Computed values

| compound | space group | theory | density of states within about 0.2 eV of the Fermi energy [states/eV per atom] |
|---|---|---|---|
| TaRu<sub>2</sub> | No. 181 | rev-vdW-DF2 | 1.220 |